DFT results

## monoclinic HfO2 (P21/c), C on O's site next to La on Hf's site, charge -2, spin 1/2, on the O site with 4 Hf at a mean 2.20 Å, about C1 symmetry, nucleus: O with 4 Hf at 2.09 to 2.34 Å, 2.65 Å from the atom with the most spin
DFT-HSE06 results
Fermi contact hyperfine coupling a$_{iso}$ of ¹⁷O: -19.1 MHz
axial component of the ¹⁷O hyperfine tensor, (A∥ − A$_{iso}$)/2: -4.60 MHz
Voronoi spin population of the atom: 0.032 electrons
atomic s spin population ρ$_{s}$ (PAW sphere): 0.002 electrons
N$_{p}$↑ − N$_{p}$↓ in the atom's PAW sphere: 0.021 electrons

## α-quartz germanium dioxide, F–H defect pair (F$_{O}$–H$_{i}$), charge +1, spin 1/2, about C1 symmetry, nucleus: O with 2 Ge at 1.77 to 1.78 Å, 2.42 Å from the atom with the most spin
PBEsol on HSE06 geometries results
remark: this charge is never the stable one
Fermi contact hyperfine coupling a$_{iso}$ of ¹⁷O: -155 MHz
axial component of the ¹⁷O hyperfine tensor, (A∥ − A$_{iso}$)/2: -12.9 MHz
Voronoi spin population of the atom: 0.111 electrons

## θ-Al2O3 (C2/m), vacancy of O next to a vacancy of O, charge -1, spin 1/2, on the O site with 3 Al at a mean 1.83 Å and the O site with 3 Al at a mean 1.79 Å, about C1 symmetry, nucleus: O with 3 Al at 1.79 to 1.87 Å, 4.2 Å from the atom with the most spin
PBEsol on HSE06 geometries results
Fermi contact hyperfine coupling a$_{iso}$ of ¹⁷O: -41.4 MHz
axial component of the ¹⁷O hyperfine tensor, (A∥ − A$_{iso}$)/2: -2.23 MHz
¹⁷O quadrupole coupling constant: 2.37 MHz
Voronoi spin population of the atom: 0.021 electrons

## cubic yttrium oxide, F–vacancy defect pair (F$_{O}$–V$_{O}$), charge 0, spin 1/2, about C1 symmetry, nucleus: O with 4 Y at 2.21 to 2.29 Å, 4.4 Å from the atom with the most spin
DD-PBE0 on HSE06 geometries results
Fermi contact hyperfine coupling a$_{iso}$ of ¹⁷O: -10.3 MHz
axial component of the ¹⁷O hyperfine tensor, (A∥ − A$_{iso}$)/2: -2.82 MHz
Voronoi spin population of the atom: 0.053 electrons

## hafnium silicate (I4$_{1}$/amd, No. 141), La–vacancy defect pair (La$_{Hf}$–V$_{O}$), charge -2, spin 1/2, about Cs symmetry, nucleus: O with 1 Si at 1.70 Å and 2 Hf at 2.09 to 2.28 Å, 2.28 Å from the atom with the most spin
PBEsol on HSE06 geometries results
Fermi contact hyperfine coupling a$_{iso}$ of ¹⁷O: 8.59 MHz
axial component of the ¹⁷O hyperfine tensor, (A∥ − A$_{iso}$)/2: 0.59 MHz
¹⁷O quadrupole coupling constant: -2.08 MHz
Voronoi spin population of the atom: 0.008 electrons

## low quartz (silica), Ag-for-Si substitution, charge +1, spin 1, about C1 symmetry, nucleus: O with 1 Si at 1.63 Å and 1 Ag at 1.89 Å, 2.88 Å from the atom with the most spin
PBEsol on HSE06 geometries results
remark: a lower, rearranged state exists; may be spin-contaminated
Fermi contact hyperfine coupling a$_{iso}$ of ¹⁷O: -4.73 MHz
axial component of the ¹⁷O hyperfine tensor, (A∥ − A$_{iso}$)/2: 7.72 MHz
¹⁷O quadrupole coupling constant: -6.30 MHz
Voronoi spin population of the atom: 0.125 electrons

## monoclinic zirconia, Ga-for-Zr substitution, charge 0, spin 1/2, about C1 symmetry, nucleus: O with 3 Zr at 2.03 to 2.18 Å, 2.93 Å from the atom with the most spin
DFT-HSE06 results
remark: a lower, rearranged state exists
Fermi contact hyperfine coupling a$_{iso}$ of ¹⁷O: -4.07 MHz
axial component of the ¹⁷O hyperfine tensor, (A∥ − A$_{iso}$)/2: -4.39 MHz
¹⁷O quadrupole coupling constant: -0.96 MHz
η$_{Q}$: 0.57
Voronoi spin population of the atom: 0.024 electrons
atomic s spin population ρ$_{s}$ (PAW sphere): 0.001 electrons

## HfZrO4 (Pc), W on Hf's site next to a vacancy of O, polar orthorhombic phase, Hf and Zr in alternate (001) planes, charge +1, spin 1/2, on the O site with 2 Hf and 2 Zr at a mean 2.19 Å, about C1 symmetry, nucleus: O with 1 W at 2.14 Å, 2 Zr at 2.16 to 2.23 Å, 1 Hf at 2.17 Å and 1 O at 2.45 Å, 2.14 Å from the atom with the most spin
DFT-HSE06 results
Fermi contact hyperfine coupling a$_{iso}$ of ¹⁷O: 2.92 MHz
axial component of the ¹⁷O hyperfine tensor, (A∥ − A$_{iso}$)/2: -3.26 MHz
¹⁷O quadrupole coupling constant: -3.30 MHz
η$_{Q}$: 0.26
Voronoi spin population of the atom: 0.031 electrons
N$_{p}$↑ − N$_{p}$↓ in the atom's PAW sphere: 0.003 electrons

## anatase TiO2 (I41/amd), Sc on Ti's site, charge 0, spin 1/2, about C2v symmetry, nucleus: O with 3 Ti at 1.92 to 2.00 Å, 2.69 Å from the atom with the most spin, mean of 4 alike
DFT-HSE06 results
remark: a lower, rearranged state exists
Fermi contact hyperfine coupling a$_{iso}$ of ¹⁷O: -9.37 MHz
axial component of the ¹⁷O hyperfine tensor, (A∥ − A$_{iso}$)/2: -6.76 MHz
¹⁷O quadrupole coupling constant: -1.20 MHz
η$_{Q}$: 0.86
Voronoi spin population of the atom: 0.038 electrons
atomic s spin population ρ$_{s}$ (PAW sphere): 0.001 electrons

## hexagonal lanthanum oxide (P$\bar{3}$m1, No. 164), Hf–O defect pair (Hf$_{La}$–O$_{i}$), charge 0, spin 1/2, about Cs symmetry, nucleus: O with 1 Hf at 2.02 Å, 1 O at 2.13 Å and 2 La at 2.47 Å, part of the defect, 2.13 Å from the atom with the most spin
r²SCAN on HSE06 geometries results
remark: this charge is never the stable one; in a test radical the isotropic part was over 25% off the all-electron value
Fermi contact hyperfine coupling a$_{iso}$ of ¹⁷O: -97.4 MHz
axial component of the ¹⁷O hyperfine tensor, (A∥ − A$_{iso}$)/2: -71.7 MHz

## rutile SnO2 (P42/mnm), Ni on Sn's site, charge +1, spin 1/2, about C2v symmetry, nucleus: O with 1 Ni at 1.85 Å and 2 Sn at 2.11 Å, 3.78 Å from the atom with the most spin
DFT-HSE06 results
Fermi contact hyperfine coupling a$_{iso}$ of ¹⁷O: 4.88 MHz
axial component of the ¹⁷O hyperfine tensor, (A∥ − A$_{iso}$)/2: 2.59 MHz
Voronoi spin population of the atom: -0.009 electrons
atomic s spin population ρ$_{s}$ (PAW sphere): -0.001 electrons
N$_{p}$↑ − N$_{p}$↓ in the atom's PAW sphere: -0.007 electrons

## monoclinic gallium oxide, C–Sn defect pair (C$_{O}$–Sn$_{Ga}$), charge 0, spin 1/2, on the Ga site with 6 O at a mean 2.00 Å and the O site with 3 Ga at a mean 1.87 Å, about Cs symmetry, nucleus: O with 3 Ga at 1.84 to 1.97 Å, 2.95 Å from the atom with the most spin
DFT-HSE06 results
remark: this charge is never the stable one
Fermi contact hyperfine coupling a$_{iso}$ of ¹⁷O: -14.7 MHz
axial component of the ¹⁷O hyperfine tensor, (A∥ − A$_{iso}$)/2: -4.89 MHz
¹⁷O quadrupole coupling constant: 6.57 MHz
η$_{Q}$: 0.01
Voronoi spin population of the atom: 0.034 electrons
atomic s spin population ρ$_{s}$ (PAW sphere): 0.002 electrons